First-principles data

EuAgIn (Imm2) | DFT-r2SCAN | shear modulus: 21 GPa | Young's modulus: 55 GPa
rubidium tetrafluoroaurate (I4/mcm) | r2SCAN+rVV10 | shear modulus: 8 GPa | Young's modulus: 22 GPa
PbZrO4 (I41/a) | DFT-r2SCAN | shear modulus: 42 GPa | Young's modulus: 116 GPa
LaMgNi4 (F-43m) | DFT-r2SCAN | shear modulus: 48 GPa | Young's modulus: 127 GPa
VCoCuAl4 (P4/mmm) | DFT-r2SCAN | shear modulus: 90 GPa | Young's modulus: 222 GPa
TiCu4Zn (F-43m) | DFT-r2SCAN | shear modulus: 71 GPa | Young's modulus: 183 GPa
BaGd2Te4 (Pnma) | r2SCAN+rVV10 | shear modulus: 21 GPa | Young's modulus: 54 GPa
Zr3Pt (I-42m) | DFT-r2SCAN | shear modulus: 33 GPa | Young's modulus: 91 GPa
AgHgSbTe3 (Cc) | r2SCAN+rVV10 | shear modulus: 8 GPa | Young's modulus: 22 GPa
AlNdO6Te (P312) | r2SCAN+rVV10 | shear modulus: 77 GPa | Young's modulus: 198 GPa
Ni2Te3 (P63/mmc) | DFT-r2SCAN | shear modulus: 20 GPa | Young's modulus: 52 GPa
Cs2InTe4Tl (I-42m) | r2SCAN+rVV10 | shear modulus: 11 GPa | Young's modulus: 27.5 GPa
As7Cd2La6Pt3 (R3m) | DFT-r2SCAN | shear modulus: 40 GPa | Young's modulus: 103 GPa
ThMgAl (I4/mmm), no spin | DFT-r2SCAN | shear modulus: 40 GPa | Young's modulus: 100 GPa
Mg2RuY2 (I4/mmm) | DFT-PBE | shear modulus: 28 GPa | Young's modulus: 72 GPa
Cl3LuO3Sc2 (Pmmn) | r2SCAN+rVV10 | shear modulus: 25 GPa | Young's modulus: 62 GPa
SrZrN2 (R-3m) | DFT-r2SCAN | shear modulus: 117 GPa | Young's modulus: 282 GPa
L21 Ag2DyIn | DFT-PBE | shear modulus: 24 GPa | Young's modulus: 65 GPa
CeOF2 (Pnma) | DFT-r2SCAN | shear modulus: 38 GPa | Young's modulus: 96 GPa
monoclinic titanium monoxide (C2/m), spin-restricted | r2SCAN+U | shear modulus: 120 GPa | Young's modulus: 303 GPa
Cu3Fe4GdO12 (Im-3) | r2SCAN+U | shear modulus: 102 GPa | Young's modulus: 263 GPa
AsTeYZn (P3m1) | r2SCAN+rVV10 | shear modulus: 33 GPa | Young's modulus: 85 GPa
SiTe4Tl2Zn (I-42m) | r2SCAN+rVV10 | shear modulus: 16 GPa | Young's modulus: 40 GPa
CsLuS4Sn (P21/m) | r2SCAN+rVV10 | shear modulus: 18 GPa | Young's modulus: 45 GPa
AlO6Pb2Ta (Fm-3m) | DFT-r2SCAN | shear modulus: 101 GPa | Young's modulus: 257 GPa
Cs2BaHgCl6 (Fm-3m) | r2SCAN+rVV10 | shear modulus: 6 GPa | Young's modulus: 17 GPa
rhenium dioxide (P42/mnm) | DFT-PBE | shear modulus: 131 GPa | Young's modulus: 343 GPa
As2HgMg2 (P3m1) | r2SCAN+rVV10 | shear modulus: 23 GPa | Young's modulus: 61 GPa
Cs2F6HgRh (Fm-3m) | DFT-r2SCAN | shear modulus: 17 GPa | Young's modulus: 45 GPa
calcium metavanadate (C2/m), spin-restricted | DFT-r2SCAN | shear modulus: 43 GPa | Young's modulus: 105 GPa
Ni3SiZn2 (P-3m1) | DFT-r2SCAN | shear modulus: 50 GPa | Young's modulus: 137 GPa
theta-tantalum mononitride, spin-restricted | DFT-r2SCAN | shear modulus: 258 GPa | Young's modulus: 625 GPa; vs experiment: TaN (hcp): Young's modulus 575.6 GPa